According to PET-MAD-S 1.6+D3(BJ) (machine-learned potential), ordered GaTe0.5Se0.25S0.25 [P3m1, no. 156] has a formation energy of -0.55 eV per atom.

According to PBE, Hf2Fe4InAs [R-3m] (remark: doubtful) has a formation energy of -0.14 eV per atom.

According to PBE, ordered ZnS0.5Se0.5 [P-4m2, no. 115] has a formation energy of -0.75 eV per atom.

At the r2SCAN level, xenotime YPO4 [I41/amd] (remark: doubtful: it includes the strain energy of another functional's geometry) shows a formation energy of -3.36 eV per atom.

According to SCAN, vanadium(II) selenide (VSe) [P63mc, no. 186] (remark: doubtful: it includes the strain energy of another functional's geometry) has a formation energy of -0.57 eV per atom.

At the PBE+D4 level, Rb2CaH2Cl2 [P4/mmm, no. 123] shows a formation energy of -1.34 eV per atom.

At the PBEsol level, InAs [Cmcm] shows a formation energy of -0.06 eV per atom. Experiment gives InAs (F-43m) a formation enthalpy of -58.6 kJ/mol (298 K).

According to PBE, Au2AsPO8 [C2, no. 5] has a formation energy of -0.98 eV per atom.

At the revPBE level, AgAuO [P4/mmm, no. 123] shows a formation energy of 0.29 eV per atom.

According to PBE+D4, LiBSTe [Pmm2, no. 25] (remark: doubtful: it includes the strain energy of another functional's geometry) has a formation energy of -0.35 eV per atom.

At the r2SCAN level, Rh3Pb2Se2 [R-3m] shows a formation energy of -0.39 eV per atom.

At the SCAN level, MoNbWC3 [P3m1, no. 156] (remark: doubtful: it includes the strain energy of another functional's geometry) shows a formation energy of -0.04 eV per atom.

According to r2SCAN, ordered Sc0.5Al0.5N [P4/mmm, no. 123] has a formation energy of -1.65 eV per atom.

According to PET-MAD-S 1.6 (machine-learned potential), PtIn2 [Fm-3m] has a formation energy of -0.61 eV per atom.

At the PBE level, Tl3As5O9 [P31m, no. 157] shows a formation energy of -1.10 eV per atom.

According to PBE, Lu2Sc2InGa2N7 [Imm2, no. 44] (remark: doubtful: it includes the strain energy of another functional's geometry) has a formation energy of -0.93 eV per atom.